{"formula": "tetragonal LiCuAl4 intermetallic", "sg": "I4/mmm", "case": "(118) surface plane", "xc": "r²SCAN", "surface energy [J/m2]": 0.89}
{"formula": "orthorhombic HfGeS3", "sg": "Pnma", "case": "(101) surface plane", "xc": "r²SCAN", "surface energy [J/m2]": 0.08}
{"formula": "orthorhombic cesium iridium tantalum oxide CsIrTaO6", "sg": "Imma", "case": "(112) surface plane", "xc": "r²SCAN", "remark": "perhaps lowered by a distortion", "surface energy [J/m2]": 0.91}
{"formula": "tetragonal zircon bismuth vanadate", "case": "(101) surface plane", "xc": "r²SCAN", "surface energy [J/m2]": 0.46}